Simulation summary

crystal, space group, system, method, remark, result
GaN, P63mc, "wurtzite structure, in tension along [2-1-10], other stresses relaxed", r2SCAN meta-GGA, -, strain perpendicular to both the pulling direction and [0001] at 15% axial extension -5.3 %; strain perpendicular to both the pulling direction and [0001] at 17.5% axial extension -6.2 %; strain perpendicular to both the pulling direction and [0001] at 20% axial extension -7.2 %; strain perpendicular to both the pulling direction and [0001] at 22.5% axial extension -8.3 %; strain perpendicular to both the pulling direction and [0001] at 25% axial extension -9.8 %; strain perpendicular to both the pulling direction and [0001] at 26.4% axial extension -10.9 %
α-cristobalite SiO2(101) slab bearing 4.9 single silanols (≡Si-OH) per square nanometer of surface, -, "gain peak (mostly the antisymmetric C-H stretch of CH3 bonded to N; the lower in wavenumber of 2 such) in the infrared difference spectrum (after less before, reacting groups only, field normal to the surface, 20 cm-1 line width) of the step O-H* + SiMe2(NMe2)2 → O-SiMe(NMe2)2* + CH4, in-plane cell area of 1.6 nm²", r2SCAN+rVV10, not checked against measurements; the product may have lower forms, height-matched single-line IR intensity gained per simulation cell 21 km/mol
4H-silver, "P6_3/mmc, No. 194", cell and coordinates from the r²SCAN meta-GGA, r2SCAN + SOC + Boltzmann transport with a constant mean free path, the same calculation in r2SCAN missed its lab check, "ordinary R_H at 295 K (H ∥ a, low-field limit, negative if electron-like) -0.940 ×10⁻¹⁰ m³/C; low-field ordinary Hall coeff. (295 K, B ∥ c, n-type negative) -0.535 ×10⁻¹⁰ m³/C; orientation-averaged normal Hall coefficient at 295 K (low field, negative for n-type conduction) -0.805 ×10⁻¹⁰ m³/C"
F + Rh system (two neutral atoms in free space), -, "classical trajectories on the repulsive branch of the lowest potential curve found, Rh impinging on stationary F, laboratory impact energy", scalar-relativistic r2SCAN, not checked against measurements, nuclear stopping cross-section ε_n at an incident energy of 642 eV 468 eV Å²; nuclear stopping cross-section ε_n at an incident energy of 1925 eV 845 eV Å²; nuclear stopping cross-section ε_n at an incident energy of 6417 eV 1470 eV Å²; nuclear stopping cross-section ε_n at an incident energy of 19250 eV 2050 eV Å²
amorphous indium zinc oxide with an atomic In:Zn ratio of 1:1, -, "O atom (bonded to 2 In and 3 Zn; 3.11 Å from the defect) at an O vacancy holding one H (charge +1; as H on metal; the missing O was bonded to 3 In and 1 Zn; nearest metals In at 2.0 Å, In at 2.3 Å, In at 2.5 Å, Zn at 2.6 Å and Zn at 2.6 Å)", r2SCAN meta-GGA, such values missed their lab check; a learned potential made the glass, C_Q(¹⁷O) 0.70 MHz; EFG asymmetry parameter η 0.65
"substrate-free brookite-type TiO2 film ((100) orientation, 6 cation layers)", -, "both surfaces with 1 × (2 Cl in place of one O) per 28 Å² cell each, indexed to a 9.2 Å × 5.4 Å × 5.1 Å cell", one-shot HSE06 on r2SCAN+rVV10 orbitals and geometries, this method missed its lab check; the k-mesh can miss a band edge, depth of the bulk valence band maximum below the average of the two surface vacuum levels 9.30 eV
polar orthorhombic (Pca21) ZrO2 with Fe on 6.25% of the cation sites and compensating vacancies on 1.56% of the O sites, -, "stress-free, one quasi-random Zr30Fe2O63 cell, uniform polarization reversal with the polar and spacer layers swapping roles", r2SCAN+rVV10, not checked against measurements, "energy barrier for polarization reversal 36.1 meV per formula unit; energy difference between the reversed and initial states at fixed dopant positions 18.0 meV per formula unit; spontaneous polarisation along c, taken as half the switched charge 47.5 μC cm⁻²"
a-InGaZnO4 cooled at a rate of 3 × 10¹² K/s, -, "O atom (neighbours Ga at 1.82 Å (which has 4 O), Zn at 1.91 Å (4 O), Ga at 1.92 Å (4 O); 2.49 Å from the defect) at interstitial H (charge -1; as H on metal; nearest metals Zn at 1.7 Å, Ga at 1.8 Å, Ga at 3.0 Å, Zn at 3.3 Å and Ga at 3.3 Å)", HSE06 on r2SCAN geometries, such values missed their lab check; a learned potential made the glass; usually not the lowest form at this charge; includes a lasting rearrangement of the glass, C_Q(¹⁷O) 5.98 MHz; EFG asymmetry parameter η 0.61